Computed values

AgSe2O5 (P-1), neutral Se vacancy (site 2 of 2), 32-atom cell by HSE06+D3(BJ) (remark: doubtful: the cells may be in different spin or electronic states, so their differences needn't come from the stated change) => calculated widest gap near the Fermi level 1.810 eV, calculated gap between filled and empty levels 0.967 eV